First-principles data

[PBEsol on r2SCAN geometries] Na on Mo's site in amorphous MoN, mean over sites (remark: not checked against measurements; a learned potential made the glass): formation energy of the substitutional atom, bulk Na and Mo references = 1.43 eV
[harmonic transition-state theory on optB88-vdW//rev-vdW-DF2] C2H5* → CH3CH* + H* on Al/Cu-terminated θ-CuAl2(101) (remark: the same calculation in rev-vdW-DF2 missed its lab check on barriers): log10 of the rate constant of the forward reaction in s⁻¹ at 200 °C = -0.3, log10 of the rate constant of the forward reaction in s⁻¹ at 300 °C = 2.0, log10 of the rate constant of the forward reaction in s⁻¹ at 400 °C = 3.6, log₁₀(k_−1/s⁻¹), reverse step, per site with θ = 1 for each reacting adsorbate, T = 300 °C = 6.6
[rev-vdW-DF2] clean 2×1-reconstructed Si(001) surface, band of the bend of SiH bonded to three Si (2 modes per cell) at the reacting site after the step GeH3CH3(g) → GeH2CH3* + H* (at the two atoms of one dimer (bare Si and bare Si)), in-plane cell area of 2.4 nm² (remark: the product may have lower forms): intensity-weighted band center in the harmonic approximation = 592 cm^-1
[DFT-PBEsol] amorphous Al2O3 surface carrying 7.2 × 10¹⁴ OH/cm², band of the Al-O stretch of OH bonded to Al (one mode per cell) at the reacting site after the step O-H* + HfCl4 → O-HfCl3* + HCl, in-plane cell area of 1.1 nm² (remark: such values missed their lab check in r2SCAN+rVV10; one small patch, and a learned potential made the glass; other bonds also changed, which the equation doesn't show; the product may have lower forms): ν̃_harm = 870 cm^-1
[DD-r2SCAN] B4 zinc(II) oxide, Te_O, N↑ − N↓ equivalent to 1 μB at q = +1 and 0 μB at q = 0 (remark: such values missed their lab check): reorganization energy in charge state +1, from the optimized geometry of charge state 0 = 0.63 eV, Huang–Rhys S of the final charge state +1 after a vertical transition at the geometry of charge state 0 = 21, effective harmonic phonon energy of the q = +1 potential energy curve in the +1/0 configuration coordinate diagram = 23 meV, reorganization energy in charge state 0, from the optimized geometry of charge state +1 = 0.68 eV, Huang–Rhys S of the final charge state 0 after a vertical transition at the geometry of charge state +1 = 22, effective harmonic phonon energy of the q = 0 potential energy curve in the +1/0 configuration coordinate diagram = 25 meV
[B3LYP-D4/C-PCM with no outer waters] aqueous [Ti(H2PO4)(OH)(H2O)4]⁺ ion, octahedral, doublet, ligand bound by 1 phosphoryl O, protonated at phosphoryl O ×2; ligand, in any protonation state: phosphate: bond distance between Ti and the ligand's phosphoryl O = 2.051 Å, d(Ti–OH) = 1.831 Å, shortest Ti–OH2 bond length = 2.108 Å, length of the longest titanium–water bond = 2.202 Å
[DFT-PBEsol] scandium trialuminide (Al3Sc) (space group Pm-3m, cubic), L1₂ structure, superimposed hydrostatic pressure of 8 GPa, [100] tension, other stresses relaxed, stress and strain relative to the pressurized cell (remark: past the first instability in r2SCAN): σ_true at 32.5% tensile strain = 25.4 GPa, σ_true at 35% tensile strain = 25.4 GPa, σ_true at 37.5% tensile strain = 25.6 GPa, σ_true at 40% tensile strain = 25.8 GPa, σ_true at 42.5% tensile strain = 26.0 GPa, σ_true at 45% tensile strain = 26.2 GPa
[DFT-HSE06] interstitial H near the interface of pseudomorphic Ge on Si(001), interface 1, 5.8 Å deep in Ge, 2 bonded Ge neighbours when charged +1, 1 when charged -1 (remark: one site in one model; a charge may be bound only by the small cell; this method missed its lab check): isotropic HFCC (73Ge) of the atom with the largest spin population, charge state 0 = -30.8 MHz
[PBE0-D3(BJ)//ωB97X-D3(BJ)] gaseous Mo(PMe3), name: (trimethylphosphine)molybdenum (remark: not checked against measurements; a ground state's spin is unsure): adiabatic electron affinity (anion is a weakly bound complex of fragments) = 0.10 eV
[RPBE//rev-vdW-DF2] AlCl3 adsorbed on the Cl-precovered (5.9 nm⁻²), Al/Rh-terminated RhAl(110) surface, in-plane cell area 1.01 nm² (remark: the same calculation in rev-vdW-DF2 missed its lab check on clean surfaces; an adsorbed state may be short-lived): adsorbate binding energy (negative = attractive) = 0.52 eV
[HISS] interstitial O defect in the near-interface region of an amorphous Al2O3/bixbyite In2O3(001) stack, 0.0 Å into the amorphous Al2O3 from interface 2, bonded to 1 Al + 1 In + 1 O at charge +2, bonded to 4 In at charge -2 (remark: one site in one model; the defect moves or rebonds away from this site; its depth differs with its charge; the same calculation in HSE06 missed its lab check): 0/-2 transition level above the VBM of bixbyite In2O3 = 3.14 eV
[r2SCAN ΔSCF on r2SCAN+rVV10 geometries] TiN(111) with a full NH adlayer extending the nitrogen sublattice, C atom (in C4H10AlO; bonded to 3 H and C; one of 2 alike) of the adsorbed product of the step N-H* + AlMe2(OiPr) → N-AlMe(OiPr)* + CH4, surface coverage 1.08 nm⁻² (remark: not checked against measurements; an idealized termination; the product may have lower forms; the hole is probably overscreened in this small cell): core-level C 1s binding-energy shift (relative to C bonded to 3 H and C in gaseous AlMe2(OiPr), after adding the adsorbate-free surface's work function) = -1.84 eV, final-state (screening) part of the C 1s shift (relative to C bonded to 3 H and C in gaseous AlMe2(OiPr), after adding the adsorbate-free surface's work function) = -1.05 eV